* cubic diamond (C), interstitial lithium diffusion, path: the lowest for long-range travel, charge +1: DFT-r2SCAN (remark: this method missed its lab check) minimum eigenvalue of ΔP_ij = P_ij(saddle) − ⟨P_ij(ground state)⟩, averaged over orientations, P being the elastic dipole tensor (positive for expansion) -9.0 eV, intermediate principal value of the saddle-point elastic dipole tensor relative to the orientation-averaged ground state (positive = expansive) 9.9 eV, largest principal value of the saddle-point elastic dipole tensor relative to the orientationally averaged ground-state dipole tensor (positive for lattice expansion) 9.9 eV
* CH₃C(C)CH₃* → CH₃C(C)CH₂* + H* step on the Al-terminated γ-TiAl(110) slab: optB88-vdW//rev-vdW-DF2 (remark: the same calculation in rev-vdW-DF2 missed its lab check) transition-state energy relative to the adsorbed reactant 1.13 eV
* YPd2Si (space group Pnma), r2SCAN structure, axes c < b < a: r²SCAN + spin-orbit coupling + Boltzmann transport with a constant mean free path (remark: the same calculation in r2SCAN missed its lab check; so anisotropic that a polycrystal's value can lie far from the mean) effective carrier density derived from the magnitude of the averaged Hall coefficient at 295 K 1.93 ×10²² cm⁻³, carrier Hall mobility normalised to a mean free path of 1 nm at 295 K 1.07 cm²/(V s)
* h-BN (space group P63/mmc), Cl on N's site: r²SCAN+rVV10 with HSE06 band edges (remark: a charge may not be stable) zero-phonon line energy E_ZPL for capture of an electron by the defect with charge +1 3.40 eV, d_FC (electron capture, initial charge state +1) 1.60 eV, average vibrational quantum for electron capture by a centre of charge +1 61 meV, lower bound on the electron–phonon coupling strength (Huang–Rhys S) for electron capture at defect charge +1 26.3, classical barrier for nonradiative electron capture in the +1 charge state 0.50 eV, free-to-bound emission linewidth at 300 K (electron capture in charge state +1) 0.81 eV
* zincite (ZnO), substitutional nitrogen on the oxygen site (N_O), q = -1, defect density 1×10²⁰ cm⁻³, without phonon-carrier scattering: HSE06 (partly with r²SCAN force constants) + T-matrix and Boltzmann transport (remark: the same calculation in r2SCAN missed its lab check on dopants that give free carriers; the defect's scattering is probably a little low) average phonon-defect relaxation rate 1/τ at 1.5 THz, force-constant change only 0.24 ns⁻¹, average phonon-defect relaxation rate 1/τ at 2 THz, force-constant change only 0.68 ns⁻¹, average phonon-defect relaxation rate 1/τ at 3 THz, force-constant change only 10 ns⁻¹, average phonon-defect relaxation rate 1/τ at 4 THz, force-constant change only 8.7 ns⁻¹
* diamond cubic Si, substitutional magnesium (Mg_Si): DD-RSH-CAM (remark: a charge may not be stable) charge-state transition level (−/2−) referenced to the VBM 0.93 eV, charge-state transition level (−/2−) under the CBM 0.16 eV
* InGaZnO₄ (space group No. 10), gallium vacancy neighboring substitutional tin on the indium site (V_Ga–Sn_In), chemically ordered cations, lowest-energy relaxed structure in each charge state: HSEsol (remark: not checked against measurements) Ω_rel for q = -2 with E_F at the valence-band maximum 1.9 Å^3, charge-state -2 relaxation volume, Fermi level pinned to the conduction band edge -5.4 Å^3, biaxial strain coefficient of the formation energy ((001) plane, tensile strain positive) in charge state -2, Fermi energy at the valence-band maximum -163 meV/%, dE_f/dε (uniaxial stress ∥ [100], tensile ε > 0, q = -2, E_F = E_VBM) -17 meV/%
* O-covered Ir(111) (0.25 ML, fcc sites, 2×2), C atom (in CH3; bonded to 3 H, and to O of the surface) of reacted AlHMe2 (split into CH3Al (on Ir and O), H (on Ir) and CH3 (on O)), surface coverage 0.98 nm⁻²: RPBE ΔSCF on r²SCAN+rVV10 geometries (remark: not checked against measurements; other products may be lower) core-level C 1s binding-energy shift (relative to C bonded to 3 H and Al in gaseous AlHMe2, after adding the adsorbate-free surface's work function) 1.39 eV
* a-SiO₂ with a surface OH coverage of 4.1 per nm², (dimethylamino)trimethylsilane adsorbed, surface cell area 1.45 nm², p = 10 Pa: transition-state theory on optB88-vdW//r²SCAN+rVV10 (remark: not checked against measurements; one patch of a glass that a learned potential made; the slab has a lower form) log10 of the equilibrium site occupancy (fraction of sites) by the intact molecule at 250 °C, neglecting reactions -2.4
* the reaction Co(Cp)* → Co* + (Cp)* on Co/Si-terminated CoSi(100): harmonic transition-state theory on rev-vdW-DF2 (remark: this method missed its lab check on barriers; a much lower path may exist; DFT didn't follow the whole path) base-10 logarithm of the forward reaction rate constant in s⁻¹ at 200 °C -9.7, base-10 logarithm of the forward reaction rate constant in s⁻¹ at 300 °C -5.7, base-10 logarithm of the forward reaction rate constant in s⁻¹ at 400 °C -2.8, 300 °C reverse rate constant per site at unit coverages, log10(k/s⁻¹) 8.4
* pristine bixbyite-type In₂O₃(111), C atom (in C2H3O2; bonded to 2 O and C) of reacted acetic acid (split into C2H3O2 (on In) and H (on O)), surface coverage 0.56 nm⁻²: r²SCAN ΔSCF on r²SCAN+rVV10 geometries (remark: not checked against measurements; other products may be lower) initial-state C 1s binding energy shift with respect to C bound to 2 O and another C in gaseous AcOH 0.68 eV
* isolated system of one neutral zirconium atom and one neutral gold atom, sign convention: + for a positive Au end, state: lowest found: scalar-relativistic r²SCAN electric dipole moment at an internuclear distance of 0.35 Å -1.09 D, electric dipole moment at an internuclear distance of 0.4 Å -5.33 D, electric dipole moment at an internuclear distance of 0.45 Å -1.87 D, electric dipole moment at an internuclear distance of 0.5 Å -2.03 D, electric dipole moment at an internuclear distance of 0.6 Å -2.96 D, electric dipole moment at an internuclear distance of 0.7 Å -6.23 D
* slab model of the monoclinic ZrO₂ (100) surface (P21/c, free-standing, 2 cation layers), pristine surface: r²SCAN on r²SCAN+rVV10 geometries (remark: not checked against measurements) surface energy per unit area (mean of both faces) 1.6 J/m2, energy with respect to the bulk monoclinic (P21/c) phase 1386.6 meV per cation, size of the vacuum-level shift from one face to the other 0.00 eV
* dissociation of adsorbed CH₂CHCH₂ into adsorbed CH₂CCH₂ and H on Ru(0001): RPBE//rev-vdW-DF2 transition-state energy relative to the adsorbed reactant 0.32 eV
* Ce-doped monoclinic Hf₀.₅Zr₀.₅O₂ (P21/c) with 12.5% of cation sites substituted, epitaxially strained to the (001) plane of the polar phase at +2% biaxial strain, in its own lowest-energy orientation, single Hf₁₄Zr₁₄Ce₄O₆₄ SQS: DFT-PBEsol (remark: not checked against measurements) average low-frequency dielectric constant at constant strain 21.2, static relative permittivity perpendicular to the film, strain fixed, long and twofold axes in-plane 23.8, average high-frequency dielectric constant ε_∞ 5.40, smallest principal static relative permittivity, strain-clamped 18.4, intermediate principal static dielectric constant at constant strain 21.3, maximum principal value of the clamped static dielectric tensor (constant strain) 23.8
* a-Al₂O₃ with a surface OH coverage of 7.2 per nm², reaction Mo(CO)6 → Mo(CO)5* + CO at a full inhibitor layer of iodoethane (bound by EtI + H* → C2H5* + HI; 4.5 per nm²), less one molecule per cell,, surface cell area 1.11 nm², p = 10 Pa: transition-state theory on rev-vdW-DF2//r²SCAN+rVV10 (remark: not checked against measurements; an unconfirmed saddle; one patch of a glass that a learned potential made; the slab has a lower form; with estimated vibrations) Arrhenius activation energy at 250 °C, relative to the adsorbed state 1.38 eV, log10 k_fwd (k_fwd in s⁻¹, adsorbed reactant) at 250 °C -1.2, log10 of the backward rate constant (s⁻¹) at 250 °C 10.2, log10 of the fraction of impinging molecules that react at 250 °C -14.3